Computed values

* Ag7Cu2 in R-3, (0001) surface, 13.6 Å film: HISS (remark: doubtful: it includes the strain energy of another functional's geometry) specific surface energy 0.8 J/m^2
* θ-Al2O3 in C2/m, (100) surface, 11.5 Å film: rigid-ion Morse (force field) specific surface energy 1.7 J/m^2; vs observed: Al2O3 (phase not stated): mean surface energy 0.905 J/m² (face)
* tetragonal FeCo2Pt3Ni2(110) surface in P4mm, slab thickness = 3.8 Å: EAM (force field) specific surface energy 2.4 J/m^2
* hexagonal WCoGe(10-10) surface in P-62m, slab thickness = 5.2 Å: r²SCAN+rVV10 (remark: doubtful: it includes the strain energy of another functional's geometry) specific surface energy 2.7 J/m^2